With HSE06 on r2SCAN+rVV10 geometries, we obtain for Al substituting for Hf paired with an O vacancy at the 180° domain wall on (100) in polar orthorhombic (Pca2₁) HfO$_2$ (with the tetragonal pattern reversed and the polar layers in register, charge +1, defect at (0, 0, 0) and (0.25, -0.25, 0.25) of the non-polar parent's cell, 3-fold O site, one defect per 51 Å² of wall, wall moving with oxygen crossing the cation plane) (remark: not checked against measurements) a barrier for the same area of wall without the defect of 0.097 eV.

Calculations on Si on Ca's site in CaSi2 (R-3m) with r2SCAN + dilute-defect thermodynamics (remark: not checked against measurements) yield an effective (Arrhenius) formation energy at 300 °C (stoichiometric crystal) of 1.89 eV, an effective (Arrhenius) formation energy at 300 °C (0.2 at.% excess Ca) of 4.85 eV and an effective (Arrhenius) formation energy at 300 °C (0.2 at.% excess Si) of 0.41 eV.

Calculations on the gas-phase reaction Zr(NEtMe)4 + H2O → Zr(NEtMe)3(OH) + HNEtMe with PBE0-D3(BJ) (remark: not checked against measurements) yield a reaction enthalpy at 298 K of -62.2 kJ/mol and a reaction entropy at 298 K and 1 bar of 40 J/(mol K).

Calculations on a single Ru adatom on the W(110) surface alloy with 25 at.% Mg in the outermost layer with r2SCAN+rVV10 (remark: not checked against measurements; the added element's arrangement is assumed) yield a hopping diffusion barrier in the easiest direction of 2.100 eV and a barrier for exchange with a surface atom of 2.040 eV.

With LAK on r2SCAN geometries, we obtain for a Zn atom (bonded to 4 O; 3.70 Å from the defect) at interstitial H (charge -1; as H on metal; nearest metals Ga at 1.6 Å, Ga at 2.1 Å, Ga at 2.9 Å, Zn at 3.1 Å and Zn at 3.2 Å) in amorphous Ga-Zn oxide (Ga:Zn = 2:1) (remark: such values missed their lab check; a learned potential made the glass; usually not the lowest form at this charge; includes a lasting rearrangement of the glass) a quadrupole coupling C_Q of ⁶⁷Zn of -24.0 MHz.

With r2SCAN+rVV10//rev-vdW-DF2, we obtain for SiCl$_3$CH$_3$(a) → SiCl$_2$CH$_3$(a) + Cl(a) on the Ni(111) facet (remark: not checked against measurements) a reaction energy (each species adsorbed separately) of -1.79 eV.

With DFT (LDA), we obtain for Hf$_{0.5}$Zr$_{0.5}$O$_2$:Ti (6.25 cat%) in the monoclinic P21/c phase (polar-phase (001) in-plane lattice, ε$_∥$ = -1%, this phase in its lowest-energy epitaxial orientation, single quasirandom Hf$_{15}$Zr$_{15}$Ti$_2$O$_{64}$ supercell) (remark: not checked against measurements) a shortest edge of the pseudocubic cell of 4.926 Å, a middle edge of the pseudocubic cell of 5.134 Å and a longest edge of the pseudocubic cell of 5.244 Å.

With r2SCAN on r2SCAN+rVV10 geometries, we obtain for a Mo atom (bonded to 2 O and 2 Cl, and to Ni of the surface) of intact adsorbed MoO2Cl2 on clean NiAl(110) surface (1.08 nm⁻² coverage) a Bader charge of Mo (ground state) of 1.75 e, a Bader charge of Mo (with the core hole, counting its charge) of 1.31 e and an adsorbate's gain of Bader electrons with the core hole (which overstates the charge transfer) of 1.22.

With transition-state theory on HSE06-D3(BJ)//r2SCAN+rVV10, we obtain for RuO4 adsorbed on a full inhibitor layer of 1,2,4-triazole (bound by triazole + NH2* → C2H2N3* + NH3; 3.4 per nm²) on NH$_2$/NH-terminated amorphous Si$_3$N$_4$ (4.3 NH$_2$/nm², 4.3 NH/nm²) (cell footprint 1.16 nm², gas pressure set to 10 Pa) (remark: not checked against measurements; one patch of a glass that a learned potential made; the slab has a lower form; with estimated vibrations) a log10 of the equilibrium fractional coverage by the intact molecule, ignoring reactions (250 °C) of -6.1.

Calculations on an isolated pair of neutral Ar and Kr atoms (lowest electronic state found, relative to the separate atoms) with scalar-relativistic ωB97M-V (remark: the same calculation in r2SCAN missed its lab check on noble gases' repulsion below 80 eV) yield an interaction energy (0.2 Å apart) of 11821.6 eV, an interaction energy (0.25 Å apart) of 7232.2 eV, an interaction energy (0.3 Å apart) of 4715.0 eV, an interaction energy (0.35 Å apart) of 3257.0 eV, an interaction energy (0.4 Å apart) of 2354.3 eV and an interaction energy (0.45 Å apart) of 1716.2 eV.

With DFT-r2SCAN, we obtain for an O atom (bonded to 4 In; 2.95 Å from the defect) at interstitial H (charge +1; as a hydroxyl; nearest metals In at 2.4 Å, In at 2.6 Å, Ga at 2.7 Å, In at 3.1 Å and In at 3.3 Å) in amorphous In-Ga-Zn oxide (In:Ga:Zn = 2:2:1) (remark: not checked against measurements; a learned potential made the glass; includes a lasting rearrangement of the glass; without the cell's charged background, about 0.2 eV higher per unit of positive charge; with the core hole its sign may differ) an initial-state O 1s binding-energy shift (relative to its element's mean in the defect-free film) of -0.44 eV and an initial-state O 1s binding-energy shift (relative to the same atom without the defect) of -0.37 eV.

With r2SCAN + a Boltzmann-Landauer line model, we obtain for a polycrystalline bcc Mo interconnect line with a 1 nm nonconducting liner (AR = 2 (depth/width), T = 295 K, fully diffuse walls (p = 0), grain size equal to line width) (remark: not checked against measurements; some of the line model's inputs missed their lab checks; the comparison may favor copper; the grain boundaries' resistance may not be converged) a ratio of its resistance to that of a Cu line with a 2 nm liner (10 nm wide trench) of 1.36, a ratio of its resistance to that of a Cu line with a 2 nm liner (20 nm wide trench) of 1.99 and a ratio of its resistance to that of a Cu line with a 2 nm liner (50 nm wide trench) of 2.53.